First-principles data

(110)-oriented α-PdCl2, reaction Pd* + Cl* + H2O(g) → Pd(OH)* + HCl(g) at a top Pd atom (originally bonded to 4 Cl), 1.55 nm² cell
functional: HSE06-D3(BJ)//r2SCAN+rVV10
remark: not checked against measurements
reaction energy of the ligand's uptake: 0.94 eV

amorphous In-Ga-Zn oxide (In:Ga:Zn = 3:2:1), Ga atom (bonded to 4 O; 3.45 Å from the defect) at interstitial H (charge -1; as H on metal; nearest metals Zn at 1.7 Å, In at 2.0 Å, Ga at 3.0 Å, In at 3.3 Å and Zn at 3.4 Å)
functional: HSE06 on r2SCAN geometries
remark: such values missed their lab check; a learned potential made the glass; usually not the lowest form at this charge; includes a lasting rearrangement of the glass
quadrupole coupling C_Q of ⁷¹Ga: -22.7 MHz

tin at the coincidence-lattice interface of iridium (111) with the oxygen-terminated (0001) face of α-quartz SiO2, one solute atom per 0.83 nm², matched at 13:4 surface cells, rotated by 13.9°, SiO2 strained by -0.4% and -0.4%
functional: r2SCAN
remark: this method missed its lab check; an idealized interface, with no sites tried inside the SiO2; the partner has distorted; the fracture surfaces are metastable; the bare oxygen-rich face may have a lower form
Rice-Wang change in the work of separation per solute atom (negative if embrittling) (solute on the Ir fracture surface): -0.04 eV
change in the work of separation per area (solute on the Ir fracture surface): -0.01 J/m²

polar o-Hf0.5Zr0.5O2 with 12.5% of the cations replaced by Gd and 3.12% of the O sites left vacant as compensation, (111) film at +2% biaxial strain, one quasi-random Hf14Zr14Gd4O62 cell, uniform polarization reversal with oxygen crossing the cation planes, through Pbcm
functional: r2SCAN+rVV10
remark: the polar phase is strongly distorted; 4f levels left out
volume per cation site (at the transition state): 34.65 Å³
calculated band gap (at the transition state): 3.74 eV

polar orthorhombic (Pca21) Hf0.5Zr0.5O2, (011) film at -3% biaxial strain, one quasi-random Hf16Zr16O64 cell, uniform polarization reversal with the polar and spacer layers swapping roles
functional: HSE06 on r2SCAN+rVV10 geometries
remark: not checked against measurements
switching barrier: 37.9 meV per formula unit

wurtzite GaN [P63mc], As on N's site next to Ca on Ga's site, charge +2, spin 1/2, about C1 symmetry, nucleus: As with 1 N at 1.88 Å and 2 Ga at 2.36 to 2.38 Å, part of the defect and with the most spin
functional: DD-PBE0 on HSE06 geometries
remark: the isotropic part lacks core polarization
isotropic ⁷⁵As hyperfine coupling a: 74.7 MHz
axial ⁷⁵As hyperfine coupling b (A∥ = a + 2b): 173 MHz

TaAl3 [#139], D022 structure, in tension along [111], other stresses relaxed
functional: r2SCAN
remark: past the first instability in r2SCAN
volume change (at 15% tensile strain): 9.8 %
volume change (at 17.5% tensile strain): 11.2 %
volume change (at 20% tensile strain): 12.6 %
volume change (at 22.5% tensile strain): 14.2 %
volume change (at 25% tensile strain): 15.7 %
volume change (at 27.5% tensile strain): 17.1 %

amorphous In-Ga mixed oxide with a molar In-to-Ga ratio of 2:1, O atom (bonded to 2 In and 1 Ga; 3.45 Å from the defect) at interstitial H (charge +1; as a hydroxyl; nearest metals Ga at 2.3 Å, In at 2.4 Å, Ga at 2.6 Å, In at 3.0 Å and In at 3.4 Å)
functional: r2SCAN
remark: such values missed their lab check; a learned potential made the glass
quadrupole coupling C_Q of ¹⁷O: 4.80 MHz
field-gradient asymmetry η: 0.19

Mo2N [I41/amd], Bi on Mo's site
functional: RPBE on r2SCAN geometries
remark: not checked against measurements; the host's order may not be its lowest; the perfect host can distort, which makes this less sure; may not be converged with the cell's size
solution energy (against bulk Bi and bulk Mo): 3.66 eV

clean (110) surface of InSb, reaction Si2H6(g) → SiH3* + SiH3* (dissociative adsorption; SiH3 goes to the In atom and SiH3 to the Sb atom) at two bonded surface atoms (bare In and bare Sb), 1.80 nm² cell
functional: r2SCAN+rVV10
Bader charge of the reacting Sb atom at the transition state: -0.45 e
Bader charge of the reacting In atom at the transition state: 0.57 e

monoclinic ZrO2 [#14], Ga on the Zr site paired with the O vacancy, charge -2, spin 1/2, on the O site with 3 Zr at a mean 2.09 Å, about C1 symmetry, nucleus: Zr with 7 O at 2.09 to 2.27 Å, 3.36 Å from the atom with the most spin
functional: DD-PBE0 on HSE06 geometries
remark: not checked against measurements
quadrupole coupling eQVzz/h of ⁹¹Zr: -21.4 MHz

RhSi [#62], Cd on the Rh site
functional: r2SCAN
remark: not checked against measurements
solution energy (against bulk Cd and bulk Rh): 2.85 eV